DFT results

Task: estimate the PET-OMAD-S (machine-learned potential) result for Mg2CuAlSe4 (space group I-42m, tetragonal) (-1.5% biaxial strain parallel to (100)).
Answer: energy relative to the unstrained cell 1.887 meV/atom and mean in-plane stress, positive in tension -0.869 GPa

Task: estimate the DFT (r2SCAN) result for CaMg2CdO4 (space group Cmmm, orthorhombic) (+3% biaxial strain parallel to (001)).
Answer: energy relative to the unstrained cell 17.93 meV/atom and mean in-plane stress, positive in tension 7.916 GPa

Q: What does DFT (r2SCAN) give for Na3MoO3F3 (space group R3) (-4.5% biaxial strain in the (0001) plane, other dimensions held)?
A: The energy relative to the unstrained cell is 25.47 meV/atom and the mean in-plane stress, positive in tension is -7.746 GPa.

Task: estimate the rev-vdW-DF2 result for α-HgS (-1.5% biaxial strain parallel to (10-10)).
Answer: energy relative to the unstrained cell 1.516 meV/atom and mean in-plane stress, positive in tension -0.668 GPa

Task: estimate the DFT-PBEsol result for zinc-blende AlP (space group F-43m, cubic) (+1% biaxial strain parallel to (110)).
Answer: energy relative to the unstrained cell 2.200 meV/atom and mean in-plane stress, positive in tension 1.728 GPa

Q: What does non-SCC DFTB (tight binding) give for 15R-SiC (uniaxially strained by -0.8% along [11-20])?
A: The energy relative to the unstrained cell is 0.958 meV/atom and the uniaxial stress, positive in tension is -3.674 GPa.

Q: What does BLYP+D3 give for SiP (space group R-3m, rhombohedral) (-2% biaxial strain parallel to (0001))?
A: The energy relative to the unstrained cell is 10.26 meV/atom and the mean in-plane stress, positive in tension is -3.850 GPa.

Task: estimate the PBEsol+D3 result for AgAuAl2O4 (space group P-6m2, hexagonal) (uniaxially strained by +3% along [0001]).
Answer: energy relative to the unstrained cell 14.20 meV/atom and uniaxial stress, positive in tension 13.54 GPa

Task: estimate the r2SCAN+D3(BJ) result for BeS (space group P-3m1, trigonal) (-2% biaxial strain parallel to (0001)).
Answer: energy relative to the unstrained cell 9.095 meV/atom and mean in-plane stress, positive in tension -4.861 GPa

Task: estimate the DFT (LDA) result for half-Heusler HfPtGe (+3.6% axial strain along [001] at fixed cross-section).
Answer: energy relative to the unstrained cell 16.34 meV/atom and uniaxial stress, positive in tension 7.723 GPa

Task: estimate the r2SCAN+D3(BJ) result for NaLiCdO2 (space group C2/m, monoclinic) (+2.25% biaxial strain parallel to (001), zero out-of-plane strain).
Answer: energy relative to the unstrained cell 7.160 meV/atom and mean in-plane stress, positive in tension 3.891 GPa

Q: What does SevenNet-l3i5 (machine-learned potential) give for Lu2OSeF2 (space group R-3m) (+2% biaxial strain in the (11-20) plane, other dimensions held)?
A: The energy relative to the unstrained cell is 8.588 meV/atom and the mean in-plane stress, positive in tension is 4.383 GPa.